Computed values

We ran HSE on CrRh2 (No. 8) and found that its calculated band gap is 0.00 eV.
We ran WC on Sr2In (P-62m) (remark: without LO-TO splitting) and found that its highest zone-center phonon is 123 cm-1.